Calculated properties

α-aluminum(III) oxide, complex of a Si atom occupying an Al lattice site and a Cl atom occupying an O lattice site, charge +1, spin 1/2, about C1 symmetry, nucleus: Cl with 3 Al at 2.12 to 2.23 Å and 1 Si at 2.38 Å, part of the defect, 2.38 Å from the atom with the most spin by hybrid DFT (HSE06) (remark: this charge is never the stable one; the isotropic part lacks core polarization; in a test radical the isotropic part was over 25% off the all-electron value) => ³⁵Cl principal hyperfine coupling constant of smallest magnitude 60.9 MHz, ³⁵Cl A-tensor eigenvalue with the middle absolute value 61.8 MHz, largest-magnitude principal value of the ³⁵Cl hyperfine tensor 94.0 MHz